Calculated properties

1. gas-phase reaction Si(CH3)3(N(CH3)2) + cyclo[OSiH2OSiH2] → Si(CH3)3(OSiH2OSiH2N(CH3)2), second reactant: a molecular model of a siloxane ring of two Si; surface modeled: silica: ωB97X-D3(BJ) entropy of activation at 298 K and 1 bar (singlet pathway, from separated reactants) -205.2 J/(mol K), ZPVE term in the enthalpy barrier for the singlet channel with respect to infinitely separated reactants 12.0 kJ/mol
2. gas-phase oxidative addition Ru(PhEt) + NH3 → RuH(PhEt)(NH2), PhEt: ethylbenzene: ωB97X-D3(BJ) (ωB97X-V for some structures) activation entropy ΔS‡ at 298 K and 1 bar (triplet pathway, relative to isolated reactants) -137.2 J/(mol K), ZPE correction to ΔH‡ (triplet surface, relative to separated reactants) -5.7 kJ/mol
3. gas-phase reaction TaBr5 + CH3OH → Ta(CH3O)Br4 + HBr: ωB97X-D3(BJ) entropy of activation at 298 K and 1 bar (singlet pathway, from separated reactants) -157.0 J/(mol K), ZPVE term in the enthalpy barrier for the singlet channel with respect to infinitely separated reactants -10.1 kJ/mol
4. addition reaction RuOF4 + NH3 → Ru(NH2)(OH)F4 in the gas phase: ωB97X-D3(BJ) (remark: spin-contaminated) activation entropy ΔS‡ at 298 K and 1 bar (triplet pathway, relative to isolated reactants) -130.0 J/(mol K), ZPE correction to ΔH‡ (triplet surface, relative to separated reactants) -10.6 kJ/mol
5. the gas-phase ligand exchange TiF4 + Si2H6 → TiHF3 + SiH3SiH2F: ωB97X-D3(BJ) entropy of activation at 298 K and 1 bar (singlet pathway, from separated reactants) -143.6 J/(mol K), ZPVE term in the enthalpy barrier for the singlet channel with respect to infinitely separated reactants 5.3 kJ/mol
6. ligand redistribution RuF5(g) + SiH2Cl2(g) → RuClF4(g) + SiH2ClF(g): ωB97X-D3(BJ) activation entropy at 298 K and 1 bar (from separated reactants, quartet path) -178.1 J/(mol K), zero-point contribution to the activation enthalpy (from separated reactants, quartet path) 4.8 kJ/mol
7. the gas-phase abstraction SiH2Cl2 + SiH3 → SiH2Cl + SiH3Cl: ωB97X-D3(BJ) entropy of the doublet transition state relative to the separated reactants at 298 K and 1 bar -140.0 J/(mol K), zero-point energy correction to the activation enthalpy from separated reactants (doublet pathway) 8.2 kJ/mol
8. ligand redistribution MoO2I2(g) + Al(CH3)3(g) → MoO2(CH3)I(g) + Al(CH3)2I(g): ωB97X-D3(BJ) entropy of activation at 298 K and 1 bar (singlet pathway, from separated reactants) -190.9 J/(mol K), ZPVE term in the enthalpy barrier for the singlet channel with respect to infinitely separated reactants 5.7 kJ/mol
9. gas-phase reaction H2O + cyclo[CH2SiH2CH2SiH2] → CH3SiH2CH2SiH2OH, second reactant: a molecular model of a carbosilane ring of two Si; surface modeled: a low-k organosilicate: ωB97X-D3(BJ) entropy of activation at 298 K and 1 bar (singlet pathway, from separated reactants) -143.5 J/(mol K), ZPVE term in the enthalpy barrier for the singlet channel with respect to infinitely separated reactants 1.3 kJ/mol
10. gas-phase reaction WCl5 + cyclo[NHSiH2NHSiH2] → W(cyclo[NSiH2NHSiH2])Cl4 + HCl, second reactant: a molecular model of a silazane ring of two Si; surface modeled: silicon nitride: ωB97X-D3(BJ) (remark: a structure keeps a stray imaginary mode) entropy of the doublet transition state relative to the separated reactants at 298 K and 1 bar -177.7 J/(mol K), zero-point energy correction to the activation enthalpy from separated reactants (doublet pathway) -8.1 kJ/mol
11. ligand redistribution AlH(CH3)2(g) + SiH2Cl2(g) → Al(CH3)2Cl(g) + SiH3Cl(g): ωB97X-D3(BJ) entropy of activation at 298 K and 1 bar (singlet pathway, from separated reactants) -172.6 J/(mol K), ZPVE term in the enthalpy barrier for the singlet channel with respect to infinitely separated reactants 9.4 kJ/mol
12. ligand redistribution RhCl(PF3)2(g) + Si2H6(g) → RhH(PF3)2(g) + SiH3SiH2Cl(g): ωB97X-D3(BJ) entropy of activation at 298 K and 1 bar (singlet pathway, from separated reactants) -180.5 J/(mol K), ZPVE term in the enthalpy barrier for the singlet channel with respect to infinitely separated reactants 4.8 kJ/mol
13. gas-phase reaction Al(CH3CH(CH3)O)(CH3)2 + cyclo[CH2SiH2CH2SiH2] → Al(CH2SiH2CH2SiH2OCH(CH3)2)(CH3)2, second reactant: a molecular model of a carbosilane ring of two Si; surface modeled: a low-k organosilicate: ωB97X-D3(BJ) (remark: another of the model's groups binds in the highest saddle, which may lie too low) entropy of activation at 298 K and 1 bar (singlet pathway, from separated reactants) -214.2 J/(mol K), ZPVE term in the enthalpy barrier for the singlet channel with respect to infinitely separated reactants 7.7 kJ/mol
14. protolysis reaction TiCl4(g) + CH3CH(CH3)OH(g) → Ti(CH3CH(CH3)O)Cl3(g) + HCl(g): ωB97X-D3(BJ) entropy of activation at 298 K and 1 bar (singlet pathway, from separated reactants) -165.8 J/(mol K), ZPVE term in the enthalpy barrier for the singlet channel with respect to infinitely separated reactants -10.8 kJ/mol
15. gas-phase reaction GeH4 + HI → GeH3I + H2: ωB97X-D3(BJ) entropy of activation at 298 K and 1 bar (singlet pathway, from separated reactants) -111.8 J/(mol K), ZPVE term in the enthalpy barrier for the singlet channel with respect to infinitely separated reactants 5.2 kJ/mol
16. silyl-transfer reaction Pt(CH2CHCH2)2 + SiH4 → Pt(CH2CHCH2)(SiH3) + CH3CHCH2 in the gas phase: ωB97X-D3(BJ) entropy of activation at 298 K and 1 bar (singlet pathway, from separated reactants) -111.6 J/(mol K), ZPVE term in the enthalpy barrier for the singlet channel with respect to infinitely separated reactants 1.4 kJ/mol
17. the gas-phase protolysis Zn(C2H5)2 + HI → Zn(C2H5)I + C2H6: ωB97X-D3(BJ) entropy of activation at 298 K and 1 bar (singlet pathway, from separated reactants) -141.3 J/(mol K), ZPVE term in the enthalpy barrier for the singlet channel with respect to infinitely separated reactants 0.9 kJ/mol
18. gas-phase reaction CH3C(O)OH + Si(OCH3)(OSiH3)3 → Si(OH)(OSiH3)3 + CH3OC(CH3)O, second reactant: a molecular model of a methoxy group; surface modeled: silica: ωB97X-D3(BJ) entropy of activation at 298 K and 1 bar (singlet pathway, from separated reactants) -216.2 J/(mol K), ZPVE term in the enthalpy barrier for the singlet channel with respect to infinitely separated reactants -3.4 kJ/mol
19. gas-phase reaction MoO2Br2 + Si(CH3)(OSiH3)3 → MoO(OSi(OSiH3)3)(CH3)Br2, second reactant: a molecular model of a methyl; surface modeled: a low-k organosilicate: ωB97X-D3(BJ) (ωB97X-V for some structures) (remark: another of the model's groups binds in the highest saddle, which may lie too low) entropy of activation at 298 K and 1 bar (singlet pathway, from separated reactants) -221.2 J/(mol K), ZPVE term in the enthalpy barrier for the singlet channel with respect to infinitely separated reactants 2.3 kJ/mol
20. gas-phase reaction GeH4 + HCl → GeH3Cl + H2: ωB97X-D3(BJ) entropy of activation at 298 K and 1 bar (singlet pathway, from separated reactants) -111.1 J/(mol K), ZPVE term in the enthalpy barrier for the singlet channel with respect to infinitely separated reactants 3.5 kJ/mol
21. the gas-phase reaction HfI4 + Si(NH2)(OSiH3)3 → Hf(NHSi(OSiH3)3)I3 + HI, second reactant: a molecular model of an amino group on oxide; surface modeled: silicon oxynitride: ωB97X-D3(BJ) (remark: another of the model's groups binds in the highest saddle, which may lie too low) entropy of activation at 298 K and 1 bar (singlet pathway, from separated reactants) -225.9 J/(mol K), ZPVE term in the enthalpy barrier for the singlet channel with respect to infinitely separated reactants -8.1 kJ/mol
22. the gas-phase abstraction Si(CH3)3(N(CH3)2) + CH3 → Si(CH3)3(N(CH2)(CH3)) + CH4: ωB97X-D3(BJ) entropy of the doublet transition state relative to the separated reactants at 298 K and 1 bar -128.6 J/(mol K), zero-point energy correction to the activation enthalpy from separated reactants (doublet pathway) -2.0 kJ/mol
23. the gas-phase reaction CoCp(CO) + Si(NH2)4 → CoH(NHSi(NH2)3)Cp(CO), second reactant: a molecular model of an amino group; surface modeled: silicon nitride: ωB97X-D3(BJ) entropy of activation at 298 K and 1 bar (singlet pathway, from separated reactants) -186.5 J/(mol K), ZPVE term in the enthalpy barrier for the singlet channel with respect to infinitely separated reactants -3.5 kJ/mol
24. gas-phase reaction HfCp2Cl2 + SiF(OH)(OSiH3)2 → Hf(OSiF(OSiH3)2)Cp2Cl + HCl, second reactant: a molecular model of a silanol beside a fluoride; surface modeled: silica: ωB97X-D3(BJ) entropy of activation at 298 K and 1 bar (singlet pathway, from separated reactants) -236.5 J/(mol K), ZPVE term in the enthalpy barrier for the singlet channel with respect to infinitely separated reactants -1.2 kJ/mol